formula  space group  case  functional  remark  result
Si(100)-(2×1), with one H on each dimer atom  -  band of the rock of CH3 bonded to C (the 2nd highest in wavenumber of 5 such; 4 modes per cell) at the reacting site after the step Si-H* + Mo(NtBu)2(NMe2)2 → Si-Mo(NtBu)2(NMe2)* + HNMe2, 1.2 nm² cell  rev-vdW-DF2  not checked against measurements; the product may have lower forms  infrared intensity (per cell, field normal to the surface) 0.1 km/mol
one adsorbed Pd atom on an Rh(111) substrate  -  -  transition-state theory on RPBE with PBEsol's prefactor  the same calculation in r2SCAN+rVV10 missed its lab check on barriers  rate per path of hopping in the easiest direction (25 °C) 2.3e+10 s⁻¹; rate per path of hopping in the easiest direction (100 °C) 5.4e+10 s⁻¹
bixbyite Y2O3  -  indium hopping between interstitial positions, path: the lowest for long-range travel, charge +1  PBEsol  not checked against measurements  lowest principal value of the saddle's elastic dipole less the ground state's orientation average (positive if it expands the crystal) 0.0 eV; middle principal value of the saddle's elastic dipole less the ground state's orientation average (positive if it expands the crystal) 4.9 eV; highest principal value of the saddle's elastic dipole less the ground state's orientation average (positive if it expands the crystal) 7.2 eV
isolated Ti atom on a suspended pristine 1H-MoSe2 monolayer  -  -  RPBE on r2SCAN+rVV10 geometries  the same calculation in r2SCAN+rVV10 missed its lab check; the saddle is unconfirmed; the highest hop lies on one face, not in the crossing  energy relative to the free atom (at the transition state for passing through) -1.31 eV
defect complex of an oxygen vacancy and an added nitrogen atom near the a-HfO2/a-InGaZn4O7 heterointerface  -  0.2 Å deep in a-HfO2, measured from interface 1  HSE06  one site in one model; one charge is only metastable; includes a wider rearrangement of the stack; this method missed its lab check  transition level above valence band of amorphous InGaZn4O7 (+1/0) 3.47 eV; transition level above valence band of amorphous InGaZn4O7 (+1/-1) 2.68 eV
gaseous Mg(iPr-amd)2  -  name: bis(N,N'-diisopropylacetamidinato)magnesium  G0W0@ωB97X-D3(BJ)//ωB97X-D3(BJ)  not checked against measurements  binding energy of occupied level 26 (counted from the highest, with levels of like energy grouped) 28.5 eV
Y-segregated Mo(001)/TiN(001) coincidence interface  -  areal solute density 1/0.79 nm⁻², commensurate 8:9 surface cells, θ = 45°, ε(TiN) = -0.7%, -0.7%  r2SCAN  not checked against measurements; an idealized interface, with no sites tried inside the TiN; may not be fully relaxed  free-surface segregation energy from a substitutional site in bulk Mo (negative if bound) (solute on the TiN fracture surface) -0.06 eV
Sn→Ir substitution (Sn in place of Ir) at the Σ3 (112)[1-10] symmetric tilt GB in CsCl-structure IrAl  -  on the Ir site under the strongest compression, 1 solute/0.88 nm²  r2SCAN  not checked against measurements  segregation energy from a substitutional site in bulk IrAl (negative if bound) -0.43 eV
gas-phase abstraction Ru(PhEt)(chd) + F → Ru(cyclo[C(CH2CH2)CHCHCHCHCH])(chd) + HF  -  PhEt: ethylbenzene, chd: 1,3-cyclohexadiene  PW6B95-D3(BJ)//ωB97X-D3(BJ)  the same calculation in ωB97M-V missed its lab check on activation energies  activation enthalpy at 298 K (from separated reactants, doublet path) -110.1 kJ/mol
OH-terminated α-cristobalite SiO2(101), 4.9 single SiOH/nm²  -  reaction O-Ta(NMe2)4* + OH → O-Ta(NMe2)3(OH)* + NMe2 (ligand's substitution by a radical; following O-H* + Ta(NMe2)5 → O-Ta(NMe2)4* + HNMe2; the grafted Ta is bonded to one O of the surface), surface cell area 1.63 nm²  RPBE//r2SCAN+rVV10  not checked against measurements; a lower path may exist; an electron probably moves on adsorption; the saddle may be that of another motion; the surface has already gained unpaired spins  activation barrier (from the adsorbed state) 0.63 eV; overall barrier (largest rise from any state to a later one, desorption included) 0.63 eV
Mg-Si co-doped wurtzite GaN with 8.33% Mg and 8.33% Si on the cation sites  -  (0001) film, biaxial strain ε = +2%, one quasi-random cation arrangement in a Ga40Mg4Si4N48 cell  r2SCAN+rVV10  not checked against measurements  lattice constant a 3.233 Å; lattice constant c 5.106 Å
bare θ-TaN(0001), ending in Ta  -  surface Ta atom (bonded to 3 N, and to F of the adsorbate; 0.1 Å above the adsorbate-free surface's top heavy atom; one of 5 alike) beside reacted MoF6 (split into F4Mo (on Ta) and 2 × F (on Ta)), adsorbate coverage of 1.12 per nm²  PBEsol ΔSCF on r2SCAN+rVV10 geometries  its lab check passed, but had no case like this; the surface is metastable, as it has a lower form; its calibration, in a metal, may not carry over; other products may be lower  core-level Ta 4f7/2 binding energy (from the Fermi level, calibrated to one measured line) 23.00 eV
reaction Ru(PhEt)(chd)(g) + 35/6 O3(g) → Ru(s) + C6H6(g) + 8 CO2(g) + 9/2 H2(g) + 3/2 H2O(g)  -  PhEt: ethylbenzene, chd: 1,3-cyclohexadiene  optB88-vdW//rev-vdW-DF2  this method missed its lab check, putting depositions too far uphill  electronic reaction energy -43.25 eV; reaction free energy with each gas at 1 bar (200 °C) -48.98 eV; reaction free energy with each gas at 1 bar (300 °C) -50.05 eV; reaction free energy with each gas at 1 bar (400 °C) -51.12 eV
HfSiO4  I41/amd  P on Si's site next to interstitial H, charge -2  r2SCAN  -  Bader charge of O (one atom 4.1 Å from the defect's centre) -1.46 e; Bader charge of O (one atom 4.3 Å from the defect's centre) -1.47 e; Bader charge of Hf (one atom 5.1 Å from the defect's centre) 2.68 e
4H-SiC  P63mc  Mg on Si's site next to Ti on Si's site, 4H polytype, charge 0, spin 1, on the quasi-cubic site of Si and the quasi-cubic site of Si, about C1 symmetry, nucleus: Si with 4 C at 1.84 to 1.88 Å, 3.78 Å from the atom with the most spin  DD-PBE0 on HSE06 geometries  the ground state is unsure  net spin on the atom (in its Voronoi cell) 0.001 electrons
Si3≡C• dangling bond near the Al2O3/4H-SiC(0001) interface  -  0.9 Å into the 4H-SiC from interface 2, the C face, (000-1), of 4H-SiC against Al2O3, total charge 0, reaction: C-H → bare C + H on a nearby anion  HISS  one path at one site in one model; a higher saddle may be missing; the same calculation in HSE06 missed its lab check  forward barrier 4.15 eV; reverse barrier 0.87 eV
Ge vacancy near the SiO2 interface with fully relaxed (001)-oriented Si0.25Ge0.75  -  9.0 Å into the Si0.25Ge0.75 from interface 2, site bonded to 3 Ge and 1 Si, Fermi level set to the Si0.25Ge0.75 valence-band maximum, relative to Ge  r2SCAN  one site in one model; a nearby site is lower; a lower state of another sort isn't counted; not checked against measurements  formation energy (charge 0) 3.38 eV; formation energy (charge -1) 3.39 eV
initially bare rutile SnO2(110), after adsorbing 4.7 HBr per nm²  -  1.29 nm² cell  r2SCAN+rVV10  sensitive to the slab's thickness  mean Bader charge (added H bonded to 1 O) 0.61 e; mean H-O bond length (added H bonded to 1 O) 0.986 Å
atomic O adsorbed on Si-terminated Mo3Si(110) precovered with 17.7 Si per nm²  -  1.35 nm² cell  r2SCAN+rVV10//rev-vdW-DF2  the same calculation in rev-vdW-DF2 missed its lab check on clean surfaces; the search may have missed a lower arrangement of the layer  formation energy (against H2O(g) and H2(g)) -1.65 eV; change in adsorption energy from the clean surface (positive if weaker) -1.05 eV
pyridine adsorbed on bare amorphous HfO2  -  molecular adsorption, coverage 0.84 nm⁻²  HSE06-D3//r2SCAN+rVV10  not checked against measurements; one small patch, and a learned potential made the glass  adsorption energy (negative if bound) -1.95 eV
SiCl4 adsorbed on Si-terminated MnP-type RhSi(011) (axes b < a < c) precovered with 3.8 PF3 per nm²  -  1.58 nm² surface supercell  optB88-vdW//rev-vdW-DF2  the same calculation in rev-vdW-DF2 missed its lab check on clean surfaces  adsorption energy (negative if bound) -0.61 eV; change in adsorption energy from the clean surface (positive if weaker) -0.05 eV
pristine Ir(111)  -  band of the skeletal bend at C bonded to three C (mixed with the skeletal bend at CH bonded to two C and Ir; skeletal bend at CH bonded to two C and Pt; one mode per cell) at the reacting site after the step Pt(MeCp)Me3 → Pt(MeCp)Me2* + Me*, 1.0 nm² supercell  rev-vdW-DF2  not checked against measurements; other bonds also changed, which the equation doesn't show; the product may have lower forms  infrared intensity (per cell, field normal to the surface) 0.4 km/mol
gas-phase reaction Rh(C5H5)(C4H6) + HBr → Rh(CH2CHCHCH2)Br + C5H6  -  -  CCSD(T)//ωB97X-D3(BJ)  the same calculation in ωB97M-V missed its lab check on transition metals' reaction enthalpies  reaction enthalpy at 298 K 87.1 kJ/mol
amorphous Ga-Zn oxide (Ga:Zn = 2:1)  -  O atom (neighbours Ga at 1.90 Å (which has 4 O), Ga at 1.90 Å (4 O), Ga at 2.01 Å (5 O), Zn at 2.22 Å (5 O); 2.72 Å from the defect) at an O vacancy (charge +2; the missing O was bonded to 2 Ga and 1 Zn; nearest metals Zn at 2.4 Å, Ga at 2.5 Å, Ga at 2.8 Å, Ga at 2.9 Å and Zn at 3.3 Å), 1 eV broadening, energy scale calibrated to ZnO's measured peak  r2SCAN with a full core hole  such values missed their lab check; a learned potential made the glass  onset of the O K-edge absorption (where the cross-section reaches 0.25 Mb) 532.92 eV; centroid of the O K-edge absorption (over 528 to 548 eV) 538.82 eV; peak energy of the O K-edge absorption (1st of 4 peaks) 534.5 eV; peak energy of the O K-edge absorption (2nd of 4 peaks) 537.3 eV; peak energy of the O K-edge absorption (3rd of 4 peaks) 539.4 eV; peak energy of the O K-edge absorption (4th of 4 peaks) 543.0 eV
ordered inverse spinel Zn2SnO4  P4122  barium substituting for zinc (BaZn), substitutional on Wyckoff letter c (multiplicity 4), oxygen coordination number 4, mean neighbour distance 1.99 Å  DD-RSH-CAM  -  zero phonon line (electron capture at charge +1) 3.57 eV; relaxation energy (electron capture at charge +1) 1.04 eV; mean phonon energy (electron capture at charge +1) 58 meV; lower bound on the Huang Rhys factor (electron capture at charge +1) 17.9; classical barrier to nonradiative capture (electron capture at charge +1) 1.54 eV; emission peak if radiative (electron capture at charge +1) 2.53 eV
Si0.5Ge0.5(100)-(2×1), with one H on each dimer atom  -  etch step (*Ge)GeH3 + *Ge-H → *Ge + *Ge + GeH4(g) (GeH4 leaving, with a neighbour's H; once the site has reacted with 2 H2), 1.22 nm² cell  RPBE//r2SCAN+rVV10  r2SCAN+rVV10 missed its lab check on barriers; may include the relief of strain in an etched pit; one random arrangement of the alloy  reverse barrier (from the adsorbed products) 0.82 eV
the second intermediate in the aqueous cleavage of the Y-O bond of Y(OH)2(H2O)-OY(OH)2(H2O) (a cluster model of Y2O3) by H3PO4  -  3 further explicit waters, etchant at 1 mol/L, a path on which the metal first binds the new group; at this point: with the bond whole and a new group other than water on the metal  ωB97M-V/SMD//B3LYP-D4  -  Y-O Wiberg bond order (bond to the leaving group) 0.26; intrinsic atomic orbital charge on the leaving O -0.67 e
tetragonal BaTiO3  -  manganese substituting for barium (MnBa)  r2SCAN with HSE06 band edges  the perfect host is probably unstable at 0 K; a further charge may be stable; the carriers may be the host's own; a charge may not be stable; this method missed its lab check  highest stable charge 2 e
Ni3Si  Pm-3m  cadmium diffusion by exchange with a vacancy, Ni-site substitutional–vacancy pair, vacancy also on the Ni site  r2SCAN  -  Bader charge of Cd (in the lowest state) 0.20 e; magnetic moment of Cd (in the lowest state) 0 μB; relaxation volume (in the lowest state) 6.1 Å³; shortest Cd-Ni distance (in the lowest state) 2.46 Å; shortest Cd-Si distance (in the lowest state) 2.56 Å
rutile TiO2  P42/mnm  complex of aluminum substituting for titanium and fluorine substituting for oxygen (AlTi–FO), charge -1, spin 1/2, about C1 symmetry, nucleus: Ti with 6 O at 1.98 to 2.04 Å, with the most spin  PBEsol on HSE06 geometries  hardly checked against measurements for such a metal; much of the isotropic part may be the PAW potential's error; the orbital term is left out, and may be large  isotropic ⁴⁷Ti hyperfine coupling a 11.0 MHz
Ge  Fd-3m  ordered As-for-Ge substitution (1 per 16 Ge sites), charge-neutral Ge15As cell with F-43m symmetry, sheared on the (111) plane in the [11-2] direction, remaining stresses relaxed to zero  r2SCAN  -  strain energy (at 21% shear strain) 74.1 meV/atom; strain energy (at 24.5% shear strain) 98.9 meV/atom; strain energy (at 28% shear strain) 125.8 meV/atom; strain energy (at 31.5% shear strain) 153.8 meV/atom; strain energy (at 33.2% shear strain) 167.9 meV/atom; strain energy (at 35% shear strain) 182.1 meV/atom
3C-GaP  -  phosphorus monovacancy (VP), M_tot = 0 μ_B at q = +1, M_tot = 1 μ_B at q = 0  DD-r2SCAN  one charge is never the lowest (negative U); such barriers missed their lab check, and real ones can be far lower  Marcus capture barrier (electron capture at charge +1) 0.27 eV; Marcus capture barrier (hole capture at charge 0) 0.49 eV